Simulation summary

| Compound | Symmetry | Case | Method | Remark | Zinc-67 nuclear quadrupole coupling constant (NQCC) [MHz] | N↑ − N↓ in the atom's Voronoi cell [electrons] |
|---|---|---|---|---|---|---|
| wurtzite zinc oxide | #186 | sulfur-sulfur pair (S(O)–S(O)), charge +1, spin 1/2, about Cs symmetry, nucleus: Zn with 3 O at 1.93 to 1.94 Å and 1 S at 2.34 Å, 2.34 Å from the atom with the most spin, mean of 2 alike | PBEsol on HSE06 geometries | this charge is never the stable one | 24.8 | 0.037 |